Calculated properties

| compound | space group | case | method | surface energy σ [J m⁻²] |
|---|---|---|---|---|
| PbGe | No. 216 | (110) surface, t_film = 4.6 Å | PBE | 0.41 |